Simulation summary

transition-state theory on r2SCAN+rVV10 gives the reaction [C2H2N3]* + Mo(CO)6 → [C2H2N3]Mo(CO)5* + CO at a full inhibitor layer of 1,2,4-triazole (bound by triazole → C2H2N3* + ½ H2; 5.6 per nm²), less one molecule per cell, on pristine (100) surface of TiN (1.78 nm² slab cell, gas phase at 10 Pa) (remark: not checked against measurements; from a constrained structure, not a true saddle; with estimated vibrations) a log10 of the net rate per site in s⁻¹, ignoring competing reactions (150 °C) of -10.0, a log10 of the net rate per site in s⁻¹, ignoring competing reactions (250 °C) of -8.4 and a log10 of the net rate per site in s⁻¹, ignoring competing reactions (350 °C) of -7.4.